DFT results

[ωB97X-D3(BJ)] gas-phase abstraction reaction of Al(CH3)3 with CF3 to give Al(CH2)(CH3)2 and CHF3: Hirshfeld charge of Al in the first product = 0.56 e, newly formed C–H bond distance in product 2 = 1.10 Å, Mayer bond order between the newly bonded C and H atoms in the second product = 0.99, Hirshfeld charge on C in the second product = 0.21 e